First-principles data

Task: estimate the r²SCAN result for the (110) surface of HfZr5Ru4 (P4/mmm) (6.9 Å film).
Answer: γ_surf 2.09 J m⁻²

Task: estimate the r²SCAN+SOC result for the (101) surface of La2Sb (P4/nmm) (12.3 Å film) (remark: doubtful: it includes the strain energy of another functional's geometry).
Answer: γ_surf 0.97 J m⁻²